- amorphous HfO2 surface bearing 6.7 OH groups per nm², reaction O-H* + Hf(NMe2)4 → O-Hf(NMe2)3* + HNMe2 (Hf(NMe2)4 = tetrakis(dimethylamido)hafnium) at a full inhibitor layer of 1,2,4-triazole (bound by triazole + OH* → C2H2N3* + H2O; 4.2 per nm²), less one molecule per cell,, 1.19 nm² supercell, gas pressure 10 Pa: transition-state theory on ωB97M-V//r2SCAN+rVV10 (remark: not checked against measurements; one patch of a glass that a learned potential made; the top may be a constrained point on the way into the layer; with estimated vibrations) Arrhenius activation energy of the reaction from the adsorbed state (250 °C) 0.75 eV, log10 of the rate constant of the reaction from the adsorbed state in s⁻¹ (250 °C) 5.9, log10 of the reverse rate constant in s⁻¹ (250 °C) 2.9